Calculated properties

a Si vacancy with added 3 H near the interface of SiO2 on the polar faces of 4H-SiC, 3.2 Å into the 4H-SiC from interface 1, the Si face, (0001), of 4H-SiC against SiO2
functional: TASK
remark: one site in one model; shallow levels aren't counted
stable charge state in the p-type limit (EF at the top of the 4H-SiC valence band): 0.00 e
q at EF = E_CBM (4H-SiC): -1 e

near-interface Si dangling bond backed by three C, Al2O3 on 4H-SiC(0001), 0.9 Å into the 4H-SiC from its (0001) silicon-face interface with Al2O3 (interface 1)
functional: DFT-r2SCAN
remark: one site in one model; shallow levels aren't counted
stable charge state in the p-type limit (EF at the top of the 4H-SiC valence band): 1 e
q at EF = E_CBM (4H-SiC): -1 e